{"formula": "C₉H₁₂N₂O₆", "sg": "P1", "xc": "r2SCAN+rVV10", "hole effective mass at 6° from the a axis [m_e]": 9.6, "effective mass of holes at 9° to the ac-plane normal [m_e]": 21}
{"formula": "Ba2Zn2As2O", "sg": "P63/mmc", "xc": "r2SCAN meta-GGA", "basal-plane hole effective mass [m_e]": 0.37, "m*h,∥c [m_e]": 1.1}
{"formula": "K₂MgSnPo₄", "sg": "I4̄2m", "xc": "r2SCAN+rVV10", "basal-plane hole effective mass [m_e]": 0.65, "m*h,∥c [m_e]": 0.72}
{"formula": "stillwellite-type lanthanum borogermanate", "sg": "P3₁", "xc": "r2SCAN meta-GGA", "m*h,∥c [m_e]": 0.91}
{"formula": "AcVAsO₆", "sg": "P312", "xc": "r2SCAN+U", "basal-plane hole effective mass [m_e]": 4.7, "m*h,∥c [m_e]": 15}
{"formula": "Cu₄Ge₃SiO₁₂", "sg": "Pmm2", "xc": "r2SCAN+rVV10", "hole mass along the a-axis [m_e]": 2.0, "m*h,∥c [m_e]": 4.5}
{"formula": "Ti₃W(PO₄)₆", "sg": "R3", "xc": "r2SCAN meta-GGA", "basal-plane hole effective mass [m_e]": 20, "m*h,∥c [m_e]": 12}
{"formula": "CdIn₄P₄Se", "sg": "R3m", "xc": "r2SCAN+rVV10", "basal-plane hole effective mass [m_e]": 0.48, "m*h,∥c [m_e]": 6.4}
{"formula": "CsGaTe₂", "sg": "C2/c", "xc": "r2SCAN+rVV10", "hole mass along the a-axis [m_e]": 0.63, "hole mass along the b-axis [m_e]": 0.63}
{"formula": "CaCrO3", "sg": "Pnma", "xc": "r2SCAN+U", "hole mass along the a-axis [m_e]": 3.4, "m*h,∥c [m_e]": 3.6, "hole mass along the b-axis [m_e]": 28}
{"formula": "AcNpO4(OH)2", "sg": "P-1", "xc": "r2SCAN meta-GGA", "mh* at 10° from [111̄] [m_e]": 1.9, "mh* at 15° from [11̄0] [m_e]": 3.6, "mh* at 2° from [101] [m_e]": 10}
{"formula": "Nb₂FeNiSn₂", "sg": "I4̄2d", "xc": "r2SCAN meta-GGA", "basal-plane hole effective mass [m_e]": 1.2, "m*h,∥c [m_e]": 10}
{"formula": "NaSrLaH6", "sg": "P3", "xc": "r2SCAN meta-GGA", "basal-plane hole effective mass [m_e]": 14, "m*h,∥c [m_e]": 0.95}
{"formula": "Cs2Hg2MnCl4", "sg": "I4/mmm", "xc": "r2SCAN+rVV10", "basal-plane hole effective mass [m_e]": 0.82, "m*h,∥c [m_e]": 2.0}
{"formula": "C2N3S3", "sg": "P21/c", "xc": "r2SCAN+rVV10", "hole mass along the b-axis [m_e]": 7.2, "m*h,∥c [m_e]": 15, "hole effective mass perpendicular to the bc plane [m_e]": 37}
{"formula": "In₂Se₅", "sg": "C2/m", "xc": "r2SCAN+rVV10", "hole mass along the b-axis [m_e]": 0.69, "m* of holes at 5° from the normal to (001) [m_e]": 1.4, "hole effective mass at 5° from the a axis [m_e]": 2.6}
{"formula": "CuCoV4O12", "sg": "P1", "xc": "r2SCAN+U", "mh* at 19° from [11̄0] [m_e]": 9.8, "mh* at 13° from [110] [m_e]": 24}
{"formula": "Cu₂FeSiS₄", "sg": "I4̄2m", "xc": "r2SCAN meta-GGA", "basal-plane hole effective mass [m_e]": 6.0, "m*h,∥c [m_e]": 6.1}
{"formula": "C₁₆H₁₀Cl₂N₂O₄", "sg": "P2₁/c", "xc": "r2SCAN+rVV10", "hole effective mass at 3° from the a axis [m_e]": 4.2, "hole mass along the b-axis [m_e]": 38, "m* of holes at 3° from the normal to (001) [m_e]": 49}
{"formula": "Li₂TeS₃", "sg": "P2₁/c", "xc": "r2SCAN meta-GGA", "hole effective mass at 2° from the a axis [m_e]": 0.38, "hole mass along the b-axis [m_e]": 0.70, "m* of holes at 2° from the normal to (001) [m_e]": 0.79}
{"formula": "Cs₃AgSi₄", "sg": "Pmmn", "xc": "r2SCAN meta-GGA", "m*h,∥c [m_e]": 0.20, "hole mass along the a-axis [m_e]": 1.7, "hole mass along the b-axis [m_e]": 36}
{"formula": "NH₄Co(HCO₂)Cl₂", "sg": "C2/c", "xc": "r2SCAN+U+rVV10", "valence-band hole effective mass at an angle of 14° to c [m_e]": 3.1, "hole mass along the b-axis [m_e]": 3.3, "effective hole mass along a direction tilted 14° from the normal to the b–c plane [m_e]": 6.8}
{"formula": "Ba(OH)₂·3H₂O", "sg": "Pnma", "xc": "r2SCAN+rVV10", "m*h,∥c [m_e]": 7.7, "hole mass along the b-axis [m_e]": 9.8, "hole mass along the a-axis [m_e]": 14}
{"formula": "Cs₄AsH", "sg": "C2/c", "xc": "r2SCAN+rVV10", "effective hole mass along a direction tilted 12° from the normal to the b–c plane [m_e]": 2.3, "hole mass along the b-axis [m_e]": 3.4, "valence-band hole effective mass at an angle of 12° to c [m_e]": 7.5}
{"formula": "BaGa₂Si₂O₈", "sg": "C2/c", "xc": "r2SCAN meta-GGA", "valence-band hole effective mass at an angle of 20° to c [m_e]": 19}
{"formula": "KSb₅S₈", "sg": "Pc", "xc": "r2SCAN+rVV10", "mh* at 20° from [101] [m_e]": 2.3, "mh* at 8° from [101̄] [m_e]": 9.3, "hole mass along the b-axis [m_e]": 15}
{"formula": "C₁₆H₁₅Br₃S₂", "sg": "P1̄", "xc": "r2SCAN+rVV10", "m* of holes at 10° from the normal to (001) [m_e]": 1.1, "hole effective mass at 13° from the a axis [m_e]": 9.0, "effective mass of holes at 8° to the ac-plane normal [m_e]": 21}
{"formula": "NiAsO2", "sg": "P1", "xc": "r2SCAN+U", "hole effective mass at 7° from the a axis [m_e]": 1.4, "valence-band hole effective mass at an angle of 8° to c [m_e]": 4.4, "effective mass of holes at 7° to the ac-plane normal [m_e]": 36}
{"formula": "Li₂Ba₂Pb₇(P₄O₁₃)₂(P₂O₇)₂", "sg": "P1̄", "xc": "r2SCAN meta-GGA", "hole effective mass at 3° from the a axis [m_e]": 8.2, "effective mass of holes at 12° to the ac-plane normal [m_e]": 13}
{"formula": "barium bismuth oxyborate", "sg": "P2₁/m", "xc": "r2SCAN meta-GGA", "hole effective mass at 11° from the a axis [m_e]": 1.5, "hole mass along the b-axis [m_e]": 5.2, "m* of holes at 11° from the normal to (001) [m_e]": 11}
{"formula": "RbNTeO₃F₄", "sg": "P1̄", "xc": "r2SCAN meta-GGA", "mh* at 2° from [11̄0] [m_e]": 5.2, "valence-band hole effective mass at an angle of 7° to c [m_e]": 48}
{"formula": "Ca3CdON2", "sg": "P4/mmm", "xc": "r2SCAN meta-GGA", "basal-plane hole effective mass [m_e]": 0.68, "m*h,∥c [m_e]": 2.9}